0.5 ML O(3-fold hollow)/Mo(110)-(2×1), C atom (bonded to 3 H and C) of intact adsorbed BuSH, coverage 0.89 × 10¹⁴ cm⁻² / RPBE ΔSCF on r2SCAN+rVV10 geometries (remark: its lab check passed, but had no case like this; at best metastable, as a reacted form is lower; the hole is probably overscreened in this small cell) / core-level C 1s binding energy (from the Fermi level, calibrated to one measured line) 284.67 eV
amorphous SiO<sub>2</sub> bearing 4.1 OH groups per square nanometer, Si atom (in a molecule with no bond to the surface; bonded to 2 H and 2 N) of intact adsorbed SiH2(NEt2)2, coverage 0.69 × 10¹⁴ cm⁻² / r2SCAN+rVV10 (remark: one small patch, and a learned potential made the glass; the surface is metastable, as it has a lower form) / shortest bond length Si-H 1.47 Å / longest bond length Si-H 1.50 Å / shortest bond length Si-N 1.70 Å / longest bond length Si-N 1.74 Å / height above the adsorbate-free surface's top heavy atom -0.4 Å
pair of neutral Kr and Ir atoms in vacuum, lowest state identified, atoms colliding head-on, vs. initial relative kinetic energy / scalar-relativistic Hartree-Fock (remark: not checked against measurements) / distance of closest approach (at 300 eV) 0.945 Å / distance of closest approach (at 1000 eV) 0.697 Å / distance of closest approach (at 3000 eV) 0.513 Å
TiCl4 adsorbed on bare GaAs(110), coverage 0.74 per nm², intact / r2SCAN+rVV10 / shortest bond from adsorbate Ti to surface As 2.40 Å / shortest bond from adsorbate Cl to surface Ga 2.36 Å / largest change in Ti-Cl bond length on adsorption 0.321 Å
dissociative electron capture by gaseous BH<sub>2</sub>(AsH<sub>3</sub>) to give BH(AsH<sub>3</sub>) + H⁻ / ωB97M-V//ωB97X-D3(BJ) (remark: not checked against measurements; a ground state's spin is unsure; a species has a lower, rearranged form; the neutral has a lower form) / thermochemical threshold energy at 0 K 3.57 eV
aqueous oxidation of the Si-Si bond of Si(SiH3)F2-SiH3 (a cluster model of silicon) by H2O2 with H3O⁺, nonconcerted oxidation, 3 additional explicit H₂O, 1 M preformed etchant complex / ωB97M-V/SMD//B3LYP-D4 (remark: this method missed its lab check) / electronic energy of the reactant complex relative to the separated reactants -29.3 kJ/mol / electronic energy of the first transition state relative to the separated reactants (Si-O forms and H transfer) -7.7 kJ/mol / electronic energy of the intermediate relative to the separated reactants (adduct) -7.6 kJ/mol / electronic energy of the second transition state relative to the separated reactants (Si-O forms, Si-Si breaks, O-O breaks and H transfer) 29.0 kJ/mol / electronic energy of the product complex relative to the separated reactants -593.4 kJ/mol
AlN (P6<sub>3</sub>mc, no. 186), ordered alloy with Zn substituting for 1 of 8 Al atoms, wurtzite phase, neutral Al<sub>7</sub>ZnN<sub>8</sub> cell with P3m1 symmetry, sheared on the (10-10) plane in the [-12-10] direction, all other stresses relaxed to zero / RPBE (remark: the magnetic moment jumps along the path) / true shear stress (at 1.4% shear strain) 1.22 GPa / true shear stress (at 3.5% shear strain) 3.03 GPa / true shear stress (at 7% shear strain) 5.99 GPa / true shear stress (at 10.5% shear strain) 8.69 GPa / true shear stress (at 14% shear strain) 11.4 GPa / true shear stress (at 17.5% shear strain) 13.6 GPa
one rhenium atom on an unsupported, defect-free monolayer of 1H-WSe<sub>2</sub>, at the transition state for crossing the sheet / r2SCAN+rVV10 / deformation energy of the sheet 3.05 eV
C<sub>2</sub>H<sub>4</sub> adsorbed on Si-terminated IrSi(011) (axes b < a < c) / detailed balance with unit sticking on RPBE//rev-vdW-DF2 (remark: the same calculation in rev-vdW-DF2 missed its lab check on binding energies) / log10 of the desorption rate constant in s⁻¹ (200 °C) 12.7 / log10 of the desorption rate constant in s⁻¹ (300 °C) 13.4 / log10 of the desorption rate constant in s⁻¹ (400 °C) 13.9
Pt in place of one Nb atom in the top plane of the Nb(110) surface / rev-vdW-DF2 / height of Pt above the clean surface's top atoms -0.14 Å / displacement of Pt from the lattice site 0.14 Å / distance from Pt to the nearest Nb 2.69 Å / Bader charge of Pt -1.45 e / largest displacement of a host atom 0.07 Å
aqueous conversion of [Al(C4H3O6)(H2O)3] (octahedral, singlet, ligand bound by 1 alcohol O and 2 carboxyl O, protonated at alcohol O) to [Al(C4H4O6)(OH)(H2O)2] (octahedral, singlet, ligand bound by 1 alcohol OH and 2 carboxyl O, protonated at alcohol O and coordinated alcohol O), balanced by liquid water; ligand, in any protonation state: L-tartrate / ωB97M-V/SMD//B3LYP-D4 with 12 explicit outer waters and a learned potential's vibrations (remark: not checked against measurements; unsure by about 10 kJ/mol) / standard Gibbs energy change at 25 °C 23.0 kJ/mol
gaseous CoBr(CO)⁺, quartet, cation of: bromo(carbonyl)cobalt / ωB97X-D3(BJ) / zero-point energy 0.228 eV / lowest harmonic wavenumber 19 cm-1 / highest harmonic wavenumber 2363 cm-1
InGaZnO<sub>4</sub> (amorphous, low density, 5.24 g/cm³), H atom (neighbours Zn at 1.76 Å (which has 4 O); nearest O at 2.39 and 2.56 Å) with the most spin in its sphere at interstitial H (charge 0; as H on metal; nearest metals Zn at 1.8 Å, Ga at 3.1 Å, Zn at 3.2 Å, In at 3.2 Å and In at 3.3 Å) / HSE06 on r2SCAN geometries (remark: a learned potential made the glass; this form is never the stable one in HSE06) / net s spin on the atom (in its PAW sphere) 0.294 electrons
amorphous In-Ga oxide (In:Ga = 2:1), O atom (bonded to 3 In and 1 Ga; 2.73 Å from the defect) at an O vacancy holding two H (charge +2; as one H on metal and a hydroxyl; the missing O was bonded to 4 In; nearest metals In at 2.1 Å, In at 2.2 Å, In at 2.3 Å, In at 2.6 Å and In at 3.6 Å) / r²SCAN (remark: not checked against measurements; a learned potential made the glass; without the cell's charged background, about 0.2 eV higher per unit of positive charge; with the core hole its sign may differ) / initial-state O 1s binding-energy shift (relative to its element's mean in the defect-free film) 0.01 eV / initial-state O 1s binding-energy shift (relative to the same atom without the defect) 0.20 eV
β-MoSi<sub>2</sub>, tin-for-silicon substitution (Sn<sub>Si</sub>), growth conditions chosen to minimise the dopant's formation energy, chemical potentials of 0 eV (Sn) and -0.49 eV (Si) referenced to the elements / r2SCAN with HSE06 band edges (remark: an unsure finite-size correction; the defect may not keep this charge in a larger cell; not checked against measurements) / formation energy with Fermi level at valence band top (charge -1) 2.60 eV / formation energy with Fermi level at valence band top (charge -2) 3.51 eV
wurtzite GaN with Sc on 50% of the cation sites, (0001) film at 0% biaxial strain, one quasi-random Ga24Sc24N48 cell, lowest unconstrained path found for polarization reversal in 48 formula units / HSE06 on r2SCAN+rVV10 geometries / computed band gap (at the transition state) 3.5 eV